DFT results

Q: What does DFT (PBE) give for the (11-20) surface of ScCuTe2 (P3m1) (6.3 Å film)?
A: The average nearest-neighbor distance is 2.656 Å, the geometric slab thickness excluding atomic radii is 4.634 Å and the separation of the closest pair of atoms is 2.563 Å.

Q: What does DFT (PBEsol) give for the (010) surface of Mg2SnS3 (Immm) (8.2 Å film)?
A: The average nearest-neighbor distance is 2.611 Å, the geometric slab thickness excluding atomic radii is 5.764 Å and the separation of the closest pair of atoms is 2.521 Å.

Task: estimate the DFT (PBEsol) result for the (10$\bar{1}$0) facet of Al$_{2}$Ti$_{4}$CN (P$\bar{3}$m1, #164) (film thickness 10.4 Å).
Answer: average nearest-neighbor distance 2.226 Å, geometric slab thickness excluding atomic radii 9.208 Å and separation of the closest pair of atoms 2.002 Å

Task: estimate the PBE+D3(BJ) result for a free-standing 2D crystal of Sb$_{2}$SeTe$_{2}$ (Pm, #6) (1 monolayer).
Answer: average nearest-neighbor distance 2.932 Å, vertical distance between the top and bottom atoms 7.335 Å, lattice parameter along the a axis 4.161 Å and unit-cell parameter b 7.199 Å

Task: estimate the PBE+D3(BJ) result for a free-standing 2D crystal of ordered Bi$_{2}$Se$_{0.5}$S$_{2.5}$ (Pm, #6) (3-layer slab).
Answer: average nearest-neighbor distance 2.785 Å, vertical distance between the top and bottom atoms 25.25 Å and average layer-to-layer distance 9.243 Å

Task: estimate the DFT (PBEsol) result for the (11-20) surface of TaWN2 (P3m1) (6.1 Å film) (remark: doubtful: the cells may differ in a second way, such as a distortion that only some of them made, so their differences needn't come from the stated change).
Answer: average nearest-neighbor distance 1.961 Å and separation of the closest pair of atoms 1.922 Å

Task: estimate the DFT (PBEsol) result for the (110) facet of Fe$_{2}$TaSc (Fm$\bar{3}$m, #225) (film thickness 4.3 Å) (remark: doubtful).
Answer: average nearest-neighbor distance 2.437 Å, geometric slab thickness excluding atomic radii 2.813 Å and separation of the closest pair of atoms 2.383 Å

Q: What does DFT-LDA give for the (11-20) surface of YAgSe2 (P3m1) (6.2 Å film)?
A: The average nearest-neighbor distance is 2.576 Å, the geometric slab thickness excluding atomic radii is 4.398 Å and the separation of the closest pair of atoms is 2.468 Å.

Q: What does DFT (PBEsol) give for the (110) surface of InAlSb2 (I-42d) (4.5 Å film)?
A: The average nearest-neighbor distance is 2.674 Å, the geometric slab thickness excluding atomic radii is 3.038 Å and the separation of the closest pair of atoms is 2.627 Å.

Q: What does DFT (PBEsol) give for the (10$\bar{1}$0) facet of ZrN (P6$_{3}$/mmc, #194) (film thickness 5.5 Å)?
A: The average nearest-neighbor distance is 2.189 Å, the geometric slab thickness excluding atomic radii is 4.049 Å and the separation of the closest pair of atoms is 2.170 Å.

Task: estimate the DFT (PBE) result for a sheet of PdTaNbS6.
Answer: average nearest-neighbor distance 2.417 Å, vertical distance between the top and bottom atoms 3.664 Å, lattice parameter along the a axis 3.283 Å, unit-cell parameter b 18.29 Å, mean Nb–neighbor distance (7 nearest neighbors) 2.516 Å and mean Ta–neighbor distance (7 nearest neighbors) 2.514 Å

Task: estimate the DFT (PBE) result for the (100) facet of ordered SrHf$_{0.5}$Ti$_{0.5}$O$_{3}$ (I4/m, #87) (film thickness 8.5 Å).
Answer: average nearest-neighbor distance 2.053 Å, geometric slab thickness excluding atomic radii 7.698 Å and separation of the closest pair of atoms 1.766 Å

Task: estimate the DFT (PBEsol) result for the (100) surface of SrZnNF (P4/nmm) (7.3 Å film).
Answer: average nearest-neighbor distance 2.154 Å, geometric slab thickness excluding atomic radii 7.543 Å and separation of the closest pair of atoms 1.863 Å

Task: estimate the r2SCAN meta-GGA result for the (111) facet of antifluorite Mg$_{2}$Ge (film thickness 3.7 Å).
Answer: average nearest-neighbor distance 2.705 Å, geometric slab thickness excluding atomic radii 1.535 Å and separation of the closest pair of atoms 2.705 Å

Q: What does DFT (PBEsol) give for a free-standing 2D crystal of CrBr$_{2}$Cl?
A: The average nearest-neighbor distance is 2.404 Å, the vertical distance between the top and bottom atoms is 2.939 Å, the lattice parameter along the a axis is 6.126 Å, the unit-cell parameter b is 10.77 Å, the mean Br–neighbor distance (2 nearest neighbors) is 2.475 Å and the mean Cl–neighbor distance (2 nearest neighbors) is 2.334 Å.

Task: estimate the DFT (PBE) result for the (11-20) surface of hcp Re (P63/mmc) (8.3 Å film).
Answer: average nearest-neighbor distance 2.560 Å, geometric slab thickness excluding atomic radii 6.604 Å and separation of the closest pair of atoms 2.538 Å

Q: What does DFT (PBE) give for the (100) facet of TaTiSi$_{2}$ (Immm, #71) (film thickness 3.6 Å)?
A: The average nearest-neighbor distance is 2.552 Å, the geometric slab thickness excluding atomic radii is 1.940 Å and the separation of the closest pair of atoms is 2.544 Å.

Task: estimate the DFT (PBEsol) result for the (110) facet of RuTiO$_{4}$ (I4$_{1}$md, #109) (film thickness 9.3 Å).
Answer: average nearest-neighbor distance 1.858 Å, geometric slab thickness excluding atomic radii 9.076 Å and separation of the closest pair of atoms 1.813 Å

Task: estimate the DFT (PBEsol) result for the (10$\bar{1}$0) facet of HfN (P6$_{3}$/mmc, #194) (film thickness 5.4 Å).
Answer: average nearest-neighbor distance 2.159 Å, geometric slab thickness excluding atomic radii 3.986 Å and separation of the closest pair of atoms 2.140 Å

Q: What does DFT-LDA give for the (100) facet of ZnPtZr$_{4}$ (C2/m, #12) (film thickness 10.7 Å)?
A: The average nearest-neighbor distance is 2.758 Å, the geometric slab thickness excluding atomic radii is 8.822 Å and the separation of the closest pair of atoms is 2.658 Å.

Task: estimate the DFT (PBE) result for the (11$\bar{2}$0) facet of BiSb (R3m, #160) (film thickness 11.2 Å).
Answer: average nearest-neighbor distance 2.930 Å, geometric slab thickness excluding atomic radii 8.680 Å and separation of the closest pair of atoms 2.833 Å

Q: What does DFT (PBE) give for the (100) facet of Mo$_{3}$TiN$_{2}$ (Imm2, #44) (film thickness 4.2 Å)?
A: The average nearest-neighbor distance is 2.085 Å, the geometric slab thickness excluding atomic radii is 2.365 Å and the separation of the closest pair of atoms is 2.046 Å.

Q: What does PBE+D3(BJ) give for a sheet of MoReS4 (Cm) (3 layers)?
A: The average nearest-neighbor distance is 2.387 Å, the vertical distance between the top and bottom atoms is 15.34 Å and the average layer-to-layer distance is 6.023 Å.

Q: What does r2SCAN meta-GGA give for the (10$\bar{1}$1) facet of Mg$_{2}$CaSb$_{2}$ (P$\bar{3}$m1, #164) (film thickness 17.7 Å)?
A: The average nearest-neighbor distance is 2.885 Å, the geometric slab thickness excluding atomic radii is 17.49 Å and the separation of the closest pair of atoms is 2.740 Å.